crystal & space group & system & theory & remark & result \\
\hline
CuAlSiTe$_{4}$ & #82 & -2% biaxial strain parallel to (001) & PBEsol & - & strain energy E$_{s}$ 2.917 meV/atom; average in-plane stress (tensile positive) -0.848 GPa \\
SrAuO$_{2}$ & #12 & uniaxial [010] strain of -0.5% & WC & - & strain energy E$_{s}$ 0.173 meV/atom; uniaxial stress (tension positive) -0.750 GPa \\
In$_{4}$P$_{2}$BiSb & #25 & uniaxial [100] strain of -0.5% & AM05 & - & strain energy E$_{s}$ 0.157 meV/atom; uniaxial stress (tension positive) -0.328 GPa \\
Ba$_{2}$ZnSeO$_{6}$ & #225 & uniaxial [001] strain of +1.2% & PBEsol & - & strain energy E$_{s}$ 0.281 meV/atom; uniaxial stress (tension positive) 0.758 GPa \\
In$_{2}$Al$_{2}$NAs$_{3}$ & #25 & uniaxial [001] strain of -2% & GFN1-xTB (tight binding) & doubtful: it relaxed to a cell whose proportions differ from the given one's by over 8% & strain energy E$_{s}$ -13.81 meV/atom; uniaxial stress (tension positive) -0.099 GPa \\
Li3AsO4 & P-43n & +3% biaxial strain in the (001) plane & PET-OMAD-S (machine-learned potential) & - & strain energy E$_{s}$ 7.265 meV/atom; average in-plane stress (tensile positive) 3.559 GPa \\
Zr$_{3}$GeO$_{8}$ & #121 & uniaxial [001] strain of +0.8% & rigid-ion Morse (force field) & - & strain energy E$_{s}$ 0.893 meV/atom; uniaxial stress (tension positive) 3.189 GPa \\
Ba$_{3}$Sc$_{4}$O$_{9}$ & #148 & -2% biaxial strain parallel to (0001) & PET-MAD-S 1.6+D3(BJ) (machine-learned potential) & - & strain energy E$_{s}$ 10.97 meV/atom; average in-plane stress (tensile positive) -6.370 GPa \\